gaseous Rh(MeCp)(C2H4), name: (ethylene)(methylcyclopentadienyl)rhodium / B2GP-PLYP-D3(BJ)//ωB97X-D3(BJ) (remark: not checked against measurements) / vertical ionization energy 6.87 eV / adiabatic ionization energy 6.57 eV / vertical electron affinity 0.56 eV / adiabatic electron affinity 0.84 eV / anion vertical detachment energy 1.31 eV
gaseous SrCp2, name: bis(cyclopentadienyl)strontium / B2GP-PLYP-D3(BJ)//ωB97X-D3(BJ) (remark: not checked against measurements) / vertical ionization energy 7.92 eV / adiabatic ionization energy 7.50 eV / adiabatic electron affinity 0.30 eV / anion vertical detachment energy 0.43 eV